Simulation summary

diamond cubic Si (space group No. 227), nitrogen–nickel defect pair (N_Si–Ni_i), overall spin moment 1 μB when the defect charge is 0, 0 μB when it is -1 / HSE06 (remark: such values missed their lab check) / emission bandwidth at 0 K for electron capture by a center of charge 0: 0.12 eV / emission bandwidth at 0 K for hole capture by a center of charge -1: 0.11 eV
monoclinic HfO2 (space group P21/c), W on Hf's site next to a vacancy of O, on the O site with 3 Hf neighbours at a mean 2.08 Å, net spin 2 μB at charge +2 and 1 μB at charge +1, in a metastable form at charge +2 and +1 / DD-r2SCAN (remark: the host also self-traps holes; such values missed their lab check) / emission bandwidth at 0 K for hole capture by a center of charge +1: 0.46 eV